Calculated properties

Crystal  Space group  System  Functional  Remark  Result
zircon-type YVO<sub>4</sub>  -  Br incorporated on the O sublattice (Br<sub>O</sub>), 1 in 24  HSE06  -  theoretical gap between filled and empty levels 2.470 eV; net spin moment of the cell 1 μB; largest spin moment on one atom 0.909 μB
SrPd2Ga  P63/mmc  (10-10) surface, 3.8 Å film  PBEsol  -  density of states within about 0.2 eV of the Fermi level 0.553 states/eV per atom
UPtSn(10-10) surface  P-62m, #189  6.3 Å film  PBEsol+D3(BJ)-ATM  -  net moment 0.89 μB per atom
BaSr2CaO4  P4/mmm  -  PBEsol  -  shear modulus (Hill average) 54.04 GPa; Young's modulus (Hill average) 135.5 GPa; highest zone-centre vibration of the computed cell 330.5 cm⁻¹; Poisson's ratio (Hill average) 0.254; longitudinal speed of sound in a polycrystal 5.720 km/s; transverse speed of sound in a polycrystal 3.286 km/s
Ni3AgCoCuSn2  Pm  -  r2SCAN  doubtful  energy of mixing from Ni3AgCu2Sn2 and Ni3AgCo2Sn2 in the Pm structure 24.58 meV/atom
La<sub>2</sub>Hf  Immm, #71  -  HSE06  -  density of states within about 0.4 eV of the Fermi level 1.154 states/eV per atom
FeCoNiAl  F-43m, #216  neutral Ni-on-Fe antisite (NiFe), 32-atom cell, from the pure elements  MACE-MPA-0 (machine-learned potential)  -  defect formation energy 0.02 eV
Mn<sub>2</sub>Co<sub>3</sub>Al(010) surface  Cmmm, #65  17.8 Å film  HSE06  doubtful  work function 4.15 eV
YPt<sub>2</sub>Al(11-20) surface  R-3m, #166  8.7 Å film  MS-PBEl  -  density of states within about 0.2 eV of the Fermi level 0.543 states/eV per atom
CoCu3In6  P3m1  (11-20) surface, 6.7 Å film  PBEsol  -  theoretical band gap 0.00 eV
ordered In<sub>0.5</sub>Al<sub>0.5</sub>Se(11-20) surface  R3m, #160  7.4 Å film  HISS  -  theoretical band gap 1.45 eV
Ba3Cu2Si4  C2/m  neutral Si vacancy (next to 2 Cu and 1 Si), 27-atom cell, from the pure elements  PBEsol  -  defect formation energy 1.71 eV
Cd<sub>2</sub>SnGeAs<sub>4</sub>(100) surface  I-42m, #121  5.9 Å film  LDA  doubtful: it includes the strain energy of another functional's geometry  surface energy 0.68 J/m²
Sc5AsTe5  C2/m  neutral Te vacancy (site 3 of 3), 33-atom cell, from the pure elements  MS-PBEl  doubtful: it includes the strain energy of another functional's geometry  defect formation energy 3.40 eV
CaPtPdIn  F-43m  (110) surface, 9.4 Å film  PBEsol  -  surface energy 0.69 J/m²
BaIr  P63/mmc  neutral Ir vacancy (site 2 of 2), 32-atom cell  r2SCAN+SOC  -  density of states within about 0.4 eV of the Fermi level 1.084 states/eV per atom